Relaxed structures from a DFT study of a Si vacancy near the interface of SiO2 on the polar faces of 4H-SiC (model 3)

They can include metastable forms and reference structures, such as a clean host or a free molecule. Learned potentials proposed many of the starting structures, and made any amorphous part.

A periodic cell (C182H16O124Si237, charge -4), relaxed in HSE06:
559
Lattice="10.6704 11.089 0 -11.524 11.089 0 -0.2774 0.1456 26.3739" pbc="T T T"
C 4.111 4.494 0.617
C 3.268 7.483 0.592
C 3.689 15.587 0.613
C 2.841 18.578 0.594
C -0.973 3.013 0.744
C -5.593 9.649 0.686
C 5.504 9.644 0.686
C -3.496 11.882 0.68
C 7.6 11.877 0.686
C -6.501 12.617 0.712
C 4.597 12.616 0.709
C -1.401 14.104 0.739
C -4.398 14.854 0.689
C 6.704 14.855 0.686
C 0.031 0.054 0.76
C 1.952 2.184 0.762
C 1.145 5.22 0.753
C -1.807 5.969 0.801
C -4.79 6.713 0.768
C 6.306 6.708 0.77
C 0.329 8.173 0.802
C -2.588 8.981 0.822
C 8.508 8.98 0.826
C -8.692 10.413 0.836
C 2.406 10.412 0.837
C -0.395 11.144 0.755
C 1.525 13.273 0.752
C 0.722 16.311 0.751
C -2.234 17.057 0.798
C -0.098 19.264 0.798
Si -2.251 4.244 1.339
Si 2.856 5.737 1.283
Si -6.09 7.946 1.316
Si 5.008 7.938 1.319
Si -6.919 10.89 1.299
Si 4.181 10.884 1.297
Si -1.759 12.36 1.3
Si 9.341 12.354 1.297
Si -4.795 13.12 1.338
Si 6.304 13.117 1.327
Si -7.814 13.84 1.265
Si 3.28 13.84 1.253
Si -2.683 15.333 1.348
Si -5.682 16.071 1.332
Si 5.416 16.075 1.318
Si 2.429 16.832 1.281
Si 0.722 3.498 1.359
Si -0.11 6.457 1.386
Si -3.073 7.207 1.365
Si 2.025 8.659 1.387
Si -0.872 9.448 1.426
Si -3.923 10.186 1.38
Si 7.171 10.179 1.387
Si 0.293 14.587 1.352
Si -0.539 17.547 1.382
Si -3.501 18.29 1.369
Si 1.595 19.752 1.39
Si -1.299 20.533 1.427
Si -9.901 11.635 1.638
Si 1.193 11.636 1.633
C 0.743 3.499 3.24
C -2.247 4.237 3.223
C 2.877 5.73 3.176
C -3.086 7.216 3.238
C -6.093 7.943 3.201
C 5.005 7.944 3.197
C -3.932 10.161 3.236
C 7.162 10.161 3.248
C -6.937 10.887 3.196
C 4.164 10.888 3.201
C -1.8 12.366 3.206
C 9.299 12.364 3.209
C -4.801 13.11 3.207
C 6.297 13.111 3.206
C -7.805 13.851 3.175
C 3.292 13.851 3.169
C 0.318 14.585 3.228
C -2.675 15.326 3.222
C -5.672 16.069 3.202
C 5.427 16.07 3.198
C 2.453 16.821 3.18
C -0.529 17.552 3.25
C -3.513 18.303 3.239
C -0.102 6.46 3.259
C 2.037 8.666 3.264
C -0.924 9.427 3.291
C 1.609 19.756 3.265
C -1.351 20.514 3.292
C -9.913 11.631 3.42
C 1.183 11.633 3.417
Si 2.46 4.002 3.847
Si -3.525 5.477 3.848
Si 4.577 6.216 3.849
Si 8.01 13.597 3.848
Si 5.004 14.345 3.829
Si 2.022 15.091 3.84
Si 4.15 17.308 3.841
Si 0.31 1.793 3.921
Si -0.534 4.737 3.874
Si 1.61 6.942 3.884
Si -1.375 7.699 3.892
Si -4.378 8.438 3.861
Si 6.718 8.425 3.866
Si -7.359 9.174 3.875
Si 3.741 9.165 3.874
Si 8.876 10.649 3.887
Si -2.224 10.658 3.89
Si -5.228 11.386 3.863
Si 5.87 11.384 3.858
Si -8.179 12.14 3.905
Si 2.912 12.137 3.896
Si -0.124 12.886 3.923
Si -3.094 13.603 3.875
Si -6.086 14.346 3.859
Si -0.963 15.826 3.877
Si -3.954 16.557 3.876
Si 1.174 18.033 3.884
Si -1.805 18.779 3.898
Si 0.764 9.887 3.958
Si 0.337 20.974 3.96
C 2.461 4.001 5.736
C -3.521 5.473 5.735
C 4.577 6.223 5.707
C -4.378 8.426 5.743
C 6.718 8.426 5.745
C -5.228 11.374 5.718
C 5.872 11.383 5.743
C -3.091 13.602 5.745
C 8.009 13.599 5.737
C -6.082 14.345 5.729
C 5.015 14.344 5.719
C 2.035 15.089 5.732
C -0.947 15.83 5.733
C -3.95 16.561 5.744
C 4.158 17.305 5.728
C 0.319 1.787 5.791
C -0.527 4.739 5.758
C 1.606 6.952 5.765
C -1.381 7.696 5.772
C -7.362 9.173 5.757
C 3.737 9.177 5.757
C 0.758 9.902 5.821
C -2.232 10.649 5.768
C 8.866 10.646 5.769
C -8.196 12.134 5.776
C 2.901 12.136 5.773
C -0.109 12.878 5.789
C 1.182 18.041 5.764
C -1.807 18.782 5.774
C 0.331 20.99 5.824
Si 0.766 3.515 6.394
Si -2.233 4.242 6.361
Si 2.901 5.723 6.392
Si -0.096 6.468 6.395
Si -3.094 7.203 6.373
Si -6.086 7.941 6.376
Si 5.011 7.92 6.388
Si 2.04 8.669 6.416
Si -0.962 9.423 6.42
Si 7.153 10.137 6.378
Si -3.951 10.161 6.387
Si -6.913 10.901 6.401
Si 4.167 10.892 6.39
Si -9.905 11.642 6.415
Si 1.175 11.648 6.412
Si -1.828 12.389 6.404
Si 9.288 12.369 6.389
Si -4.799 13.121 6.438
Si 6.296 13.108 6.353
Si -7.763 13.868 6.39
Si 3.31 13.865 6.374
Si 0.315 14.611 6.402
Si -2.675 15.328 6.449
Si -5.652 16.064 6.438
Si 5.436 16.074 6.351
Si 2.454 16.81 6.379
Si -0.531 17.538 6.406
Si -3.523 18.267 6.389
Si 1.614 19.756 6.42
Si -1.382 20.493 6.423
C -2.224 4.241 8.237
C -3.083 7.188 8.25
C -4.841 12.952 8.201
C 6.3 13.106 8.231
C 3.321 13.861 8.249
C -2.503 15.378 8.211
C 5.437 16.072 8.233
C -5.778 16.181 8.203
C 0.759 3.511 8.275
C 2.848 5.725 8.271
C -0.104 6.476 8.278
C -6.089 7.931 8.258
C 5.007 7.966 8.265
C 2.034 8.675 8.298
C -0.951 9.417 8.303
C -3.924 10.109 8.263
C 7.158 10.142 8.258
C -6.961 10.875 8.271
C 4.161 10.905 8.265
C -9.921 11.643 8.301
C 1.181 11.641 8.299
C -1.808 12.368 8.26
C 9.291 12.367 8.258
C -7.79 13.861 8.252
C 0.367 14.587 8.279
C 2.458 16.814 8.264
C -0.503 17.589 8.285
C -3.511 18.289 8.252
C 1.606 19.765 8.301
C -1.38 20.51 8.305
Si -3.94 3.751 8.828
Si -3.554 11.909 8.844
Si -5.227 17.743 8.849
Si -0.944 2.999 8.87
Si 1.178 5.243 8.906
Si -1.801 5.976 8.875
Si -4.791 6.715 8.86
Si 3.317 7.428 8.91
Si 0.329 8.198 8.939
Si -2.657 8.911 8.913
Si -5.649 9.671 8.873
Si 5.441 9.658 8.879
Si -8.635 10.398 8.913
Si 2.456 10.402 8.912
Si 10.567 11.141 8.927
Si -0.55 11.162 8.923
Si 7.586 11.863 8.857
Si -6.465 12.641 8.853
Si 4.579 12.628 8.866
Si -9.461 13.376 8.913
Si 1.619 13.375 8.913
Si -1.418 14.13 8.858
Si -7.319 15.593 8.867
Si 3.722 15.579 8.88
Si 0.739 16.323 8.901
Si -2.237 17.01 8.862
Si 2.877 18.53 8.916
Si -0.094 19.279 8.941
Si -3.085 19.98 8.914
C -0.948 2.991 10.748
C -3.934 3.755 10.691
C -4.78 6.715 10.737
C -3.518 11.853 10.726
C 7.578 11.859 10.727
C -6.53 12.622 10.749
C 4.57 12.625 10.749
C -1.368 14.08 10.748
C -5.206 17.808 10.738
C -0.113 0.066 10.837
C 4.144 4.491 10.773
C 1.173 5.243 10.807
C -1.779 5.981 10.758
C 3.3 7.433 10.826
C -2.64 8.9 10.829
C -5.653 9.65 10.763
C 5.443 9.654 10.765
C -8.642 10.404 10.811
C 2.458 10.405 10.807
C -0.537 11.153 10.835
C -9.479 13.377 10.822
C 1.625 13.377 10.824
C -4.354 14.847 10.796
C 3.719 15.579 10.774
C 0.75 16.331 10.806
C -2.2 17.075 10.758
C 2.872 18.522 10.828
C -3.067 19.995 10.827
C 0.338 8.209 10.86
C -0.087 19.301 10.863
Si -4.782 13.177 11.221
Si -2.703 15.319 11.249
Si -5.598 16.029 11.245
Si -2.213 4.247 11.294
Si -5.225 4.988 11.288
Si 6.297 13.109 11.266
Si 0.747 3.516 11.395
Si -0.082 6.478 11.448
Si -3.072 7.162 11.419
Si -6.074 7.929 11.373
Si 5.036 7.903 11.369
Si 7.157 10.131 11.37
Si -3.939 10.158 11.364
Si -6.918 10.91 11.372
Si 4.174 10.889 11.377
Si 1.177 11.65 11.423
Si -9.912 11.651 11.424
Si -1.869 12.396 11.396
Si 9.242 12.38 11.413
Si -7.742 13.874 11.436
Si 0.295 14.604 11.392
Si -0.53 17.561 11.441
Si -3.504 18.228 11.404
Si 2.889 5.692 11.451
Si -9.05 8.7 11.482
Si 2.057 8.692 11.477
Si -0.948 9.443 11.496
Si 3.331 13.868 11.454
Si 2.436 16.793 11.459
Si -1.377 20.522 11.498
C -2.186 4.259 13.119
C -5.239 4.992 13.104
C -4.81 13.073 13.082
C 6.292 13.09 13.076
C -2.595 15.353 13.127
C -5.677 16.091 13.112
C -3.954 10.11 13.249
C 0.71 3.524 13.282
C -3.068 7.107 13.348
C -6.066 7.884 13.252
C 5.027 7.889 13.253
C 7.142 10.113 13.251
C -6.907 10.881 13.267
C 4.193 10.889 13.267
C -9.916 11.683 13.314
C 1.183 11.684 13.312
C -1.911 12.396 13.338
C 9.185 12.396 13.343
C 0.292 14.614 13.283
C -3.494 18.199 13.344
C 2.862 5.683 13.426
C -0.062 6.495 13.372
C -9.013 8.724 13.431
C 2.083 8.727 13.423
C -7.727 13.876 13.435
C 3.374 13.877 13.441
C 2.44 16.771 13.428
C -0.484 17.584 13.371
C -0.941 9.466 13.466
C -1.367 20.554 13.467
Si 0.244 1.801 13.821
Si -2.812 2.659 13.834
Si 4.639 6.137 13.839
Si 6.745 8.344 13.815
Si -4.351 8.361 13.815
Si -5.198 11.433 13.752
Si 5.902 11.424 13.751
Si -0.195 12.895 13.817
Si -3.247 13.758 13.824
Si -3.988 16.346 13.845
Si 4.206 17.235 13.837
Si -0.576 4.768 13.865
Si -3.558 5.271 13.853
Si -7.237 9.168 13.947
Si 3.862 9.162 13.943
Si -8.154 12.124 13.894
Si 2.934 12.118 13.899
Si -5.862 14.397 13.855
Si 5.224 14.394 13.863
Si -1.012 15.856 13.868
Si 2.401 3.919 14.013
Si 1.655 6.997 14.016
Si -1.382 7.692 13.992
Si -10.29 9.999 14.049
Si 0.807 10 14.046
Si -2.32 10.676 13.97
Si 8.781 10.662 13.975
Si 1.962 15.008 14.02
Si 1.214 18.087 14.019
Si -1.814 18.77 13.988
C -3.932 3.736 15.079
C -4.359 14.823 15.085
O 0.091 1.875 15.438
O -4.378 8.246 15.446
O 6.713 8.262 15.449
O -5.099 11.591 15.387
O 6.028 11.656 15.372
O -0.323 12.959 15.439
O -0.875 4.848 15.508
O -6.243 5.937 15.456
O 4.811 5.979 15.473
H -1.404 7.656 15.476
O -8.106 11.943 15.527
O 2.998 11.94 15.529
O -1.244 15.958 15.525
H -1.824 18.752 15.474
O -6.861 9.125 15.591
O 4.23 9.149 15.586
O -2.632 10.679 15.617
O 8.465 10.685 15.618
O 2.047 3.65 15.661
O 1.756 7.191 15.669
O -10.087 10.252 15.706
O 1.014 10.25 15.703
O 1.638 14.73 15.667
O 1.322 18.267 15.674
H -3.929 3.73 16.163
H -4.352 14.816 16.17
Si -3.985 11.082 16.424
Si 7.114 11.098 16.423
Si 1.018 2.659 16.49
Si -5.528 8.736 16.465
Si 5.557 8.745 16.462
Si 0.595 13.744 16.493
Si -9.131 11.271 16.567
Si 1.967 11.267 16.569
Si 4.295 17.138 17.043
Si -0.57 4.891 17.085
Si 4.706 6.067 17.056
Si -0.975 15.979 17.1
Si 1.861 6.767 17.217
Si 1.444 17.85 17.223
O -4.769 9.923 17.274
O 6.304 9.952 17.257
O -9.824 12.548 17.32
O 1.282 12.545 17.323
O 0.009 3.437 17.495
O 0.595 5.877 17.524
O 3.18 5.906 17.517
O -5.85 7.52 17.488
O 5.228 7.544 17.499
O -3.624 12.268 17.45
O 7.487 12.274 17.457
O -0.405 14.518 17.507
O 2.769 16.988 17.492
O 0.196 16.95 17.571
O 2.71 10.547 17.805
O -8.382 10.554 17.802
O 5.08 15.938 17.774
O -6.025 15.962 17.79
O -1.76 5.495 18.02
O -2.169 16.582 18.032
O 1.814 7.87 18.407
O 1.411 18.958 18.41
Si -3.925 12.743 18.933
Si 7.179 12.744 18.942
O -4.484 14.258 18.99
O 6.611 14.255 18.994
Si -5.786 15.196 19.181
Si 5.304 15.186 19.177
Si -1.461 6.274 19.433
O -0.584 7.654 19.44
Si -8.507 10.544 19.407
Si 2.578 10.541 19.41
Si -1.879 17.372 19.438
O -0.997 18.751 19.436
O -7.041 14.274 19.633
O 4.049 14.262 19.62
Si 0.918 8.226 19.714
O -5.004 11.777 19.676
O 6.105 11.769 19.679
Si 0.505 19.318 19.711
O -9.924 9.84 19.837
O 1.162 9.837 19.841
O -2.534 12.662 19.764
O 8.568 12.683 19.777
O -7.257 9.628 19.909
O 3.831 9.63 19.915
O -2.913 6.686 19.995
O -3.334 17.801 19.983
O -8.447 12.037 20.057
O 2.636 12.035 20.06
O -5.102 5.217 20.309
O -5.506 16.308 20.319
O -0.682 5.183 20.361
O -1.115 16.293 20.391
O -5.21 7.868 20.512
O 5.883 7.873 20.499
Si 3.422 13.275 20.75
Si -4.315 6.549 20.77
Si -7.668 13.279 20.754
Si -4.732 17.653 20.762
Si -6.312 8.94 21.025
Si 4.781 8.938 21.023
O 1.375 7.633 21.165
O 0.954 18.727 21.165
Si -5.243 11.698 21.285
Si 5.853 11.693 21.286
Si -2.463 12.748 21.368
Si 8.625 12.773 21.382
O -5.505 10.165 21.731
O 5.588 10.162 21.733
O -6.495 12.635 21.668
O 4.598 12.631 21.659
O -8.594 14.148 21.746
O 2.508 14.155 21.744
O -1.668 3.18 21.809
Si -0.736 4.492 21.816
O -2.059 14.236 21.79
Si -1.162 15.568 21.828
O -7.271 8.14 22.036
O 3.824 8.13 22.031
O -1.415 11.704 22
O 9.686 11.744 22.017
O -3.92 12.333 21.962
O 7.171 12.336 21.969
O 2.793 5.703 22.09
O 2.372 16.801 22.096
O -3.981 6.353 22.345
Si 2.48 7.282 22.299
O -4.391 17.481 22.337
Si 2.055 18.38 22.301
O 0.702 4.141 22.429
O 0.284 15.238 22.437
Si 2.303 4.257 22.625
Si 1.883 15.353 22.626
O -1.452 5.545 22.787
O -1.902 16.572 22.827
O -2.32 9.603 23.277
O 8.748 9.649 23.282
Si -2.851 5.971 23.426
Si -3.285 17.083 23.435
Si -1.597 11.043 23.459
Si 9.493 11.074 23.47
O 2.036 7.601 23.856
O 1.604 18.704 23.856
O -11.232 11.057 24.131
O -0.129 11.052 24.125
O 2.702 4.187 24.203
O 2.294 15.279 24.201
O -2.467 7.254 24.304
O -2.838 18.375 24.27
Si -3.034 8.731 24.44
Si -3.455 19.829 24.439
O -3.33 4.873 24.476
O 6.466 8.613 24.535
O -4.64 8.654 24.525
O -2.523 11.89 24.457
O 8.582 11.937 24.471
O -3.838 16.049 24.508
O -6.272 15.172 24.631
O 4.852 15.238 24.619
O -7.127 9.111 24.693
O 3.98 9.088 24.691
O -5.159 11.129 24.686
O 5.965 11.086 24.679
O -4.342 13.542 24.67
O 6.673 13.503 24.682
O 4.071 6.384 24.762
O 3.638 17.496 24.764
Si 3.906 4.805 25.133
Si -7.927 7.74 25.069
Si 3.178 7.718 25.068
Si 3.488 15.917 25.128
Si -5.714 9.692 25.216
Si 5.394 9.66 25.217
Si -3.941 12.093 25.212
Si 7.151 12.077 25.217
Si -4.786 14.966 25.224
Si 6.323 14.959 25.215
Si -10.708 11.491 25.591
Si 0.391 11.487 25.587
O 1.361 1.97 25.732
O 0.94 13.054 25.723
O -2.538 9.399 25.809
O 8.545 9.417 25.811
O -9.362 10.555 25.8
O 1.739 10.553 25.8
H -1.214 3.181 26.021
H 0.808 5.356 26.03
H -5.048 6.861 26.048
H 4.328 12.744 25.986
H -6.773 12.75 25.989
H -1.648 14.271 26.016
H 0.391 16.45 26.028
H -2.051 6.131 26.087
H 6.05 6.849 26.051
H 0.049 8.331 26.08
H -2.482 17.217 26.084
H -0.377 19.428 26.076
